Computed values

1. NbN [P-6m2], vacancy-mediated migration of Be, Nb-site substitutional–vacancy pair, vacancy also on the Nb site: PBEsol on r²SCAN geometries (remark: not checked against measurements) Eb(solute–vacancy), with Eb > 0 for attraction 1.21 eV
2. NiSi2 [Fm-3m], Na migration by the vacancy mechanism, on Si's site, paired with a vacancy of Si: optB86b-vdW on r²SCAN geometries (remark: not checked against measurements; activation energies built on it missed their lab check) migration barrier in all three dimensions 1.32 eV, highest saddle-point energy for solute jumps, relative to the most stable solute–vacancy pair 1.32 eV
3. AlAs, Ta_Al, BTE-RTA, T = 300 K, q = +2, n_def = 1e20 cm⁻³, carrier-phonon scattering not included: PBEsol (partly with r²SCAN force constants) + T-matrix and Boltzmann transport (remark: the same calculation in r2SCAN missed its lab check on dopants that give free carriers; the defect's scattering is probably a little low; from a small supercell, whose images affect the defect strongly) cut-off frequency below which phonon modes account for 50% of the lattice heat conduction 1.5 THz, phonon mean free path at 50% cumulative thermal conductivity 78 nm
4. bare Al(111), ordered monolayer of the amine C4H11N (R-NH2 → RNH2*, R = butyl): BEEF-vdW on rev-vdW-DF2 geometries (remark: not checked against measurements; a thicker slab binds a little more weakly; a small difference, which magnifies errors) reaction energy ΔEr per molecule inserted into the monolayer (from 3.63 to 4.15 molecules/nm², negative if downhill) -0.4 eV, reaction energy ΔEr per molecule inserted into the monolayer (from 4.15 to 4.84 molecules/nm², negative if downhill) -0.2 eV
5. encounter complex in the gas-phase silyl-transfer reaction between YCl3 and SiHCl3 yielding Y(SiCl3)Cl2 and HCl, S = 0: ωB97X-D3(BJ) yttrium–chlorine distance for the bond that the reaction cleaves 2.46 Å, Y-Cl MBO (bond broken on reaction) 0.94, hydrogen–silicon distance for the bond that the reaction cleaves 1.46 Å, H-Si MBO (bond broken on reaction) 0.95, Y–Si distance (bond formed in the reaction) 3.53 Å, Mayer bond order of the new Y–Si bond made by the reaction 0.00
6. amorphous phase of In-Ga-Zn-O with 2:1:3 cation stoichiometry, O atom (bonded to 1 In and 3 Zn; 2.84 Å from the defect) at an O vacancy holding one H (charge -1; as H on metal; the missing O was bonded to 2 In and 2 Zn; nearest metals Zn at 1.5 Å, In at 1.7 Å, Zn at 2.1 Å, In at 2.5 Å and In at 3.5 Å): HSE06 on r²SCAN geometries (remark: such values missed their lab check; a learned potential made the glass; it may ionize in a larger cell; metals trap two of the electrons, and in HSE06 such forms are almost never as stable as charge +1) ¹⁷O quadrupolar coupling constant C_Q 2.26 MHz
7. OH-terminated SiO2(101) (α-cristobalite, single silanols, 4.9 OH nm⁻²), etch step (*O)Si(CH3)3 + HF(g) + H2O(g) → *OH + H2O(g) + SiF(CH3)3(g) (HF breaking the last Si-O back bond, with H2O as the proton's relay), 1.63 nm² surface cell: HSE06-D3(BJ)//r²SCAN+rVV10 E_LUMO − E_vac of the slab (after the step, any gaseous product desorbed) -1.46 eV
8. clean GaAs(110), surface Ga atom (bonded to 3 As, and to Cl of the adsorbate; 0.5 Å below the adsorbate-free surface's top heavy atom) beside intact adsorbed ZrCl4, coverage = 0.74/nm2: HSE06 ΔSCF on r²SCAN+rVV10 geometries (remark: its lab check passed, but had no case like this; its calibration, in a metal, may not carry over) binding energy Eb of the gallium 2p3/2 level with respect to the vacuum level of the surface without adsorbates (calibrated to one measured line) 1122.06 eV